With RPBE on rescaled r²SCAN geometries, we obtain for a freestanding 1.13-nm-thick (110)-oriented thin film of MoSi2 (I4/mmm) (5 atomic layers thick, top surface covered by an ordered hydrogen overlayer at 5.6 atoms nm⁻²) a density of states at the Fermi energy per conductor atom of 0.309 states/(eV atom).
Calculations on TaF5 on clean NiAl(110) (molecularly adsorbed at 1.08 per nm²) with r²SCAN+rVV10 yield a shortest Ta_ads–Ni_surf bond distance of 2.48 Å, a shortest F_ads–Al_surf bond distance of 1.80 Å and a largest Ta-F bond length change, adsorbed minus free molecule of 0.308 Å.